Calculated properties

Titanium-on-silicon-site plus silicon monovacancy pair in TiSi in Pnma, orthorhombic was studied in r2SCAN (remark: not checked against measurements; uses lower magnetic states in which it wasn't relaxed), where its migration volume along b equals 3.5 Å³, its Vineyard attempt frequency along b equals 4.5 THz and its magnitude of the imaginary frequency at the saddle point along b equals 4.9 THz.
Within ωB97M-V//ωB97X-D3(BJ), the product-side complex on the gas-phase ligand-exchange pathway from TiI4 + Al(C2H5)3 to Ti(C2H5)I3 + Al(C2H5)2I (singlet spin state) (remark: not checked against measurements) is found to have a ΔH(298 K) relative to separated reactants of -94.4 kJ/mol.